Calculated properties

| compound | theory | BE of the undissociated molecule [eV] | hydrogen transfer barrier [eV] | E_bind (dissociative adsorption) [eV] | energy release on dissociation of the adsorbed molecule [eV] |
|---|---|---|---|---|---|
| CH3SeH on a Ge–Ge dimer of Ge(100) at −2% strain | Serenity (CCSD(T)-in-PBE projector embedding) | 0.959 | 0.163 | 2.80 | 1.84 |